monoclinic (P21/c) Hf0.5Zr0.5O2 with Nd on 12.5% of the cation sites and compensating vacancies on 3.12% of the O sites, stress-free, one quasi-random Hf14Zr14Nd4O62 cell by HSE06 on r²SCAN+rVV10 geometries (remark: not checked against measurements) => energy relative to the polar o-phase (Pca2_1) -31.5 meV per formula unit
monoclinic (P21/c) HfO2 with La on 6.25% of the cation sites, Gd on 6.25% of the cation sites and compensating vacancies on 3.12% of the O sites, stress-free, one quasi-random Hf28La2Gd2O62 cell by HSE06 on r²SCAN+rVV10 geometries (remark: not checked against measurements) => energy relative to the polar o-phase (Pca2_1) -29.5 meV per formula unit
6.25 cat.% Ge-doped tetragonal ZrO2 (P42/nmc) with 3.12% uncompensated O vacancies per O site, fully relaxed, single Zr30Ge2O62 SQS by HSE06 on r²SCAN+rVV10 geometries (remark: the same calculation in r2SCAN+rVV10 missed its lab check) => energy relative to the polar o-phase (Pca2_1) -5.9 meV per formula unit
monoclinic (P21/c) Hf0.5Zr0.5O2 with Lu on 12.5% of the cation sites and Nb on 12.5% of the cation sites, stress-free, one quasi-random Hf12Zr12Lu4Nb4O64 cell by r²SCAN+rVV10 (remark: not checked against measurements) => energy relative to the polar o-phase (Pca2_1) -27.1 meV per formula unit
monoclinic Hf0.5Zr0.5O2 of space group P21/c doped with Al (12.5% of cation sites) and Ce (6.25% of cation sites), compensated by vacancies on 3.12% of O sites, fully relaxed, single Hf13Zr13Al4Ce2O62 SQS by DFT (r2SCAN) (remark: not checked against measurements) => energy relative to the polar o-phase (Pca2_1) -53.0 meV per formula unit
scandium and tantalum co-doped tetragonal-phase HfO2 (P42/nmc), at 12.5% and 12.5% of cation sites, respectively, fully relaxed, single Hf24Sc4Ta4O64 SQS by HSE06 on r²SCAN+rVV10 geometries (remark: the same calculation in r2SCAN+rVV10 missed its lab check; the tetragonal cell is distorted, and is tetragonal only on average) => energy relative to the polar o-phase (Pca2_1) 57.6 meV per formula unit
antipolar Pbca-ZrO2 with 6.25% of the host cations replaced by lanthanum and 1.56% of the oxygen sites left vacant to compensate, fully relaxed, single Zr30La2O63 SQS by DFT (PBEsol) (remark: not checked against measurements) => energy relative to the polar o-phase (Pca2_1) -4.0 meV per formula unit
antipolar Pbca-Hf0.5Zr0.5O2 with 6.25% of the host cations replaced by zinc and 3.12% of the oxygen sites left vacant to compensate, fully relaxed, single Hf15Zr15Zn2O62 SQS by DFT-LDA (remark: not checked against measurements) => energy relative to the polar o-phase (Pca2_1) -9.4 meV per formula unit
tetragonal (P42/nmc) phase of HfO2 with cation-site La on 12.5% of cation sites and anion-site F on 6.25% of anion sites, fully relaxed, single Hf28La4O60F4 SQS by r²SCAN+rVV10 (remark: this method missed its lab check; the tetragonal cell is distorted, and is tetragonal only on average) => energy relative to the polar o-phase (Pca2_1) 15.6 meV per formula unit
P42/nmc tetragonal Hf0.5Zr0.5O2, Sc on 12.5% of cation sites, compensating O vacancies on 3.12% of O sites, fully relaxed, single Hf14Zr14Sc4O62 SQS by HSE06 on r²SCAN+rVV10 geometries (remark: the same calculation in r2SCAN+rVV10 missed its lab check) => energy relative to the polar o-phase (Pca2_1) 9.6 meV per formula unit
non-polar orthorhombic (Pbcn) HfO2 with La on 3.12% of the cation sites, Gd on 3.12% of the cation sites and compensating vacancies on 1.56% of the O sites, stress-free, one quasi-random Hf30LaGdO63 cell by DFT (PBEsol) (remark: not checked against measurements) => energy relative to the polar o-phase (Pca2_1) 73.7 meV per formula unit
P21/c ZrO2 with N substituting on 3.12% of anion sites, charge-balanced by O vacancies at 1.56% site concentration, Zr32O61N2 supercell, cell shape and volume relaxed to zero stress by DFT (PBEsol) (remark: not checked against measurements) => energy relative to the polar o-phase (Pca2_1) -57.4 meV per formula unit